Calculated properties

r2SCAN gives MgTcCN in R3m a formation energy from the elements of -0.3 eV per atom.
r2SCAN predicts that Ti3W2B4C3 in P-6m2 has a density of 8.65 g/cm^3, an E_compound − E_competing phases of 100 meV atom⁻¹, an atomization energy per atom of 7.16 eV per atom and a Fermi-level density of states of 0.25 per eV per atom.
r²SCAN+U+rVV10 predicts that Ni2SnRuO6 in R-3m has a maximum on-site magnetic moment of 1.61 μB, a saturation magnetisation μ_0M_s of 0.00 T, an absolute DOS spin polarization at EF of 0.00 % and a magnetic energy difference ΔE = E_other − EFM (lowest-energy other order) of -27 meV per magnetic atom.
r²SCAN+rVV10 predicts that the (10-3) surface of Bi3SbTe6 in P21/m has a surface formation energy of 0.2 J m-2.
r2SCAN predicts that pyrite-type ZnSe2 in Pa-3 has a formation energy from the elements of -0.4 eV per atom.
r2SCAN predicts that ScGa3O6 in C2/m has a calculated bandgap energy of 3.4 eV.
r2SCAN predicts that NaLiMn2As2 in P4/nmm has a K0 of 41 GPa.
r2SCAN predicts that the (1 1 0) facet of FeRhAl2 in P4/mmm has a surface formation energy of 2.1 J m-2.
r2SCAN gives the (01-12) facet of MgSiF6 in R-3 a surface formation energy of 0.5 J m-2.
r2SCAN predicts that Nb8Fe15Ru in R-3m has a net magnetic moment μ of 1.4 μB per atom.
r²SCAN+U gives Mg9V7O16 in C2/m a density of 4.48 g/cm^3 and an E_compound − E_competing phases of 1 meV atom⁻¹.
r2SCAN predicts that CuGe2O5 in P21/m has a maximum on-site magnetic moment of 0.58 μB, a saturation magnetisation μ_0M_s of 0.00 T and a magnetic energy difference ΔE = E_other − EFM (lowest-energy other order) of -43 meV per magnetic atom.
r2SCAN gives Ca2Ni7 in R-3m (remark: the magnetic order is undecided) a maximum on-site magnetic moment of 0.61 μB, a saturation magnetisation μ_0M_s of 0.28 T, an absolute DOS spin polarization at EF of 56 % and a magnetic energy difference ΔE = E_other − EFM (lowest-energy other order) of 4 meV per magnetic atom.
r2SCAN gives Ga2Al3O8 in C2/m a formation energy from the elements of -2.6 eV per atom.
r²SCAN+rVV10 predicts that Li(CF4)2(PF6) in R3 has a net magnetic moment μ of 0.0 μB per atom.
r2SCAN gives Ba7Mo4Tc4O24 in P-43m an average volume per atom of 13 Å3/atom.
r²SCAN+rVV10 predicts that SnSb2Se3S in R3m has a density of 5.69 g/cm^3, an E_compound − E_competing phases of 36 meV atom⁻¹ and an atomization energy per atom of 3.21 eV per atom.
r2SCAN predicts that Sc2NbO5 in P21/c has an average volume per atom of 12 Å3/atom.
r2SCAN predicts that the (1 0 1) facet of BaSb2Te4 in I-42d (remark: may be polar) has a surface formation energy of 0.2 J m-2.
r2SCAN predicts that ordered Cs2Te0.25Se0.75 in Pm has a calculated bandgap energy of 2.4 eV.
optB86b-vdW predicts that SbI5Cl4 in P1 has a density of 4.14 g/cm^3 and an E_compound − E_competing phases of 36 meV atom⁻¹.
r²SCAN+rVV10 gives SnSe3 in C2 an average volume per atom of 28 Å3/atom.
r2SCAN gives CaRuSb2Te6 in P2/m an average volume per atom of 32 Å3/atom.
r2SCAN predicts that LiCuP2N4 in I-4 has a net magnetic moment μ of 0.0 μB per atom.
PBEsol+DMFT at 600 K predicts that Cr2Nb8O7 in I4/mmm (double counting: following, bands: pbesol, kelvin: 600) has a smaller of the magnetic-ion shares of the valence and conduction band edge states in DMFT, taken as 0 when no gap exists or a wide band sets it of 0.00 %.
revTPSS gives W4Tc in I4/m a formation energy from the elements of 0.0 eV per atom.
r²SCAN+rVV10 gives OsSb2O7 in Pnma a net magnetic moment μ of 0.0 μB per atom.
r2SCAN predicts that Ba2SmMgN3 in P3m1 has a formation energy from the elements of -0.9 eV per atom.
r2SCAN gives MnRu in P-6m2 a modulus of elasticity in shear of 87 GPa and a Young's modulus E of 225 GPa.
r2SCAN predicts that Ni3Pt4 in R3 has a density of 16.70 g/cm^3, an E_compound − E_competing phases of 47 meV atom⁻¹, an atomization energy per atom of 5.32 eV per atom and a Fermi-level density of states of 0.97 per eV per atom.
PBEsol+DMFT at 600 K with a fixed double counting, paramagnetic predicts that ZrTi2Cr3Ge3 in Amm2 (double counting: fixed, bands: pbesol, kelvin: 600) has an Eg (DMFT, paramagnetic) of 0.0 eV, a m*/m_band (DMFT) of 3.28, a DMFT Sommerfeld coefficient per mole of formula units of 146.0 mJ/(mol K²), a local magnetic moment at long times in dynamical mean-field theory of 2.00 μB and an instantaneous local moment from dynamical mean-field theory of 2.79 μB.
r2SCAN predicts that LiSm2YTe5 in C2/m has a density of 5.71 g/cm^3 and an E_compound − E_competing phases of 4 meV atom⁻¹.